First-principles data

| formula | case | theory | remark | C_Q(¹¹⁵In) [MHz] |
|---|---|---|---|---|
| non-crystalline InGaZnO₄ formed by cooling at 270 kelvin per picosecond | In atom (bonded to 6 O; 3.86 Å from the defect) at an O vacancy (charge +2; the missing O was bonded to 1 In and 3 Zn; nearest metals Zn at 1.9 Å, Zn at 2.1 Å, In at 2.6 Å, Zn at 2.9 Å and Ga at 3.3 Å) | LAK on r2SCAN geometries | such values missed their lab check, which had only other elements; a learned potential made the glass; includes a lasting rearrangement of the glass | -97 |